Task: estimate the vdW-DF-cx result for ordered K₀.₅Rb₀.₅LiCdO₂ (Cm, monoclinic) (remark: doubtful: it includes the strain energy of another functional's geometry).
Answer: energy relative to the composition-weighted average of RbLiCdO₂ and KLiCdO₂ in their P3m1 forms 3.792 meV/atom